Computed values

[PBE] AlBAs₂ (space group P3m1, trigonal): volume = 19 Å³/atom
[PBEsol] Zn4Se3Te (space group P3m1): volume = 24 Å³/atom
[PET-OMat-S (machine-learned potential)] KScPb₂O₆ (space group Amm2, orthorhombic), P = 8 GPa: volume = 15 Å³/atom
[CHGNet 0.3.0+D3(BJ) (machine-learned potential)] Cs₂ScAgCl₆ (space group I4/mmm, tetragonal): volume = 28 Å³/atom